According to r2SCAN, Si at the Σ19 (331)[1-10] symmetric tilt grain boundary in fcc Al (substituting on the most compressed Al site, one solute atom per 0.87 nm²) (remark: this method missed its lab check) has an energy change on moving the solute from a substitutional site in bulk Al to the segregation site of -0.04 eV.